Calculated properties

Sn2Pd3Ni in Ibam
functional: DFT-r2SCAN
absorptive part of the interband relative permittivity at 0.5 eV: 60
absorptive part of the interband relative permittivity at 0.75 eV: 55
absorptive part of the interband relative permittivity at 1 eV: 54
absorptive part of the interband relative permittivity at 1.25 eV: 56
absorptive part of the interband relative permittivity at 1.5 eV: 29
absorptive part of the interband relative permittivity at 2 eV: 19

Mn3Si in I4/mmm
functional: DFT-r2SCAN
Vzz at the Si nucleus: -0.71 ×10²¹ V/m²
silicon electric field gradient (EFG) asymmetry parameter: 0.00